DFT results

| Crystal | Symmetry | Method | Remark | ΔE_mix vs. I4/m Sr₂HfTiO₆ and I4/m Pb₂HfTiO₆ [meV/atom] |
|---|---|---|---|---|
| tetragonal Hf1 O6 Pb1 Sr1 Ti1 | I4̄ | DFT-LDA | doubtful: the cell and its end members may not have kept one structure | -0.731 |